- MAX-phase Nb2GaC, point defect Mg_Nb, 1 in 16: r2SCAN+SOC near-Fermi-level density of states (DOS, window half-width ≈ 0.4 eV) 0.363 states/eV per atom
- In1 Pd7 Sb2 (I4/mmm, No. 139): optB88-vdW near-Fermi-level density of states (DOS, window half-width ≈ 0.4 eV) 0.341 states/eV per atom
- Ag2 Al8 Cu3 (Cmmm, No. 65), neutral point defect Va_Al (10-fold site), 26-atom cell: HISS near-Fermi-level density of states (DOS, window half-width ≈ 0.4 eV) 0.215 states/eV per atom
- MgRhCuSn (F-43m), In substituting for Sn, 12.5% In: DFT-r2SCAN near-Fermi-level density of states (DOS, window half-width ≈ 0.4 eV) 0.397 states/eV per atom
- A15 W3Si, point defect Zn_Si, 1 in 8: DFT (LDA) near-Fermi-level density of states (DOS, window half-width ≈ 0.4 eV) 0.435 states/eV per atom
- YRuSi (P4/nmm), neutral Si vacancy, 24-atom cell: SCAN+rVV10 near-Fermi-level density of states (DOS, window half-width ≈ 0.4 eV) 0.690 states/eV per atom
- Au1 Cu1 O2 (P63/mmc, No. 194): BEEF-vdW near-Fermi-level density of states (DOS, window half-width ≈ 0.4 eV) 0.592 states/eV per atom, near-EF spin polarization 3.84 %, maximum atom-resolved spin moment 0.657 Bohr magnetons
- Ag1 Pt6 Sn1 (P4/mmm, No. 123), point defect Mg_Ag, 1 in 4: HSEsol near-Fermi-level density of states (DOS, window half-width ≈ 0.4 eV) 0.624 states/eV per atom
- Ge2 Mn3 Sn1 (P6/mmm, No. 191), point defect Si_Ge, 1 in 12: AM05 near-Fermi-level density of states (DOS, window half-width ≈ 0.4 eV) 0.623 states/eV per atom, near-EF spin polarization -11.29 %, total spin moment per cell 34.81 Bohr magnetons, maximum atom-resolved spin moment 2.111 Bohr magnetons
- Sr2Pd6Ge3 (P31m), Zr substituting for Sr, 1 in 6: OFR2 near-Fermi-level density of states (DOS, window half-width ≈ 0.4 eV) 0.519 states/eV per atom
- TiCu2Al (Fm-3m): DFT (LDA) near-Fermi-level density of states (DOS, window half-width ≈ 0.4 eV) 0.435 states/eV per atom
- Ag1 S4 Zr2 (I41/amd, No. 141): optB88-vdW near-Fermi-level density of states (DOS, window half-width ≈ 0.4 eV) 0.411 states/eV per atom
- 1T-CrTe2, neutral point defect H_i, 27-atom cell: rev-vdW-DF2 near-Fermi-level density of states (DOS, window half-width ≈ 0.4 eV) 0.504 states/eV per atom, near-EF spin polarization 45.62 %, maximum atom-resolved spin moment 2.691 Bohr magnetons
- Ag1 Ga2 La2 (C2/m, No. 12), neutral point defect Va_Ga (9-fold site), 30-atom cell: DFT-HSE06 near-Fermi-level density of states (DOS, window half-width ≈ 0.4 eV) 0.617 states/eV per atom
- Ni1 Rh7 (Fm-3m, No. 225): DFT-PBEsol near-Fermi-level density of states (DOS, window half-width ≈ 0.4 eV) 1.420 states/eV per atom, near-EF spin polarization -1.72 %, maximum atom-resolved spin moment 0.781 Bohr magnetons
- Mg1 Sc5 (P-6m2, No. 187), point defect Lu_Sc (site 1 of 3), 1 in 20: r2SCAN+rVV10 near-Fermi-level density of states (DOS, window half-width ≈ 0.4 eV) 1.577 states/eV per atom